DFT results

compound & space group & method & result & expt. \\
\hline
cubic Y$_{3}$Au$_{3}$Sb$_{4}$ & #220 & DFT (PBE) & volumetric mass density 9.07 g/cm³; E$_{hull}$ (compound itself excluded from the hull) -49 meV per atom; cohesive energy per atom 4.08 eV per atom & density 9.35 g/cm³ (directly measured density) \\
orthorhombic ordered Mg$_{0.75}$Cd$_{0.25}$Se & #38 & r2SCAN+rVV10 & volumetric mass density 3.75 g/cm³; cohesive energy per atom 3.43 eV per atom & - \\
orthorhombic MgCl$_{2}$ & #62 & DFT (PBE) & net magnetic moment μ 0.0 μB/atom & - \\
cubic CrTiCl$_{8}$ & #216 & DFT (PBE) & net magnetic moment μ 0.2 μB/atom & - \\